First-principles data

glassy Al0.7Zr0.24Si0.06OxNy (N/(N+O) = 0.5) / r2SCAN+rVV10 (remark: a learned potential made the glass) / density d: 3.88 g/cm^3
glassy Al2O3-SiO2-Sc2O3 (40 mol% SiO2 and 7.2 mol% Sc2O3, balance Al2O3) / a learned potential / volumetric mass density: 2.809 g/cm^3 / number density: 80.914 atoms/nm³ / average cation coordination: 4.438
glassy Hf0.44Al0.29Si0.17Zr0.1OxNy (N/(N+O) = 0.19) / r2SCAN+rVV10 (remark: a learned potential made the glass) / density d: 6.28 g/cm^3
glassy ZnO-In2O3-SiO2 (19.8 mol% In2O3 and 18 mol% SiO2, balance ZnO) / r2SCAN+rVV10 (remark: a learned potential made the glass) / ⟨Z*⟩ of In: 3.18 e / ⟨Z*⟩ of O: -2.00 e / ⟨Z*⟩ of Si: 3.18 e / ⟨Z*⟩ of Zn: 2.10 e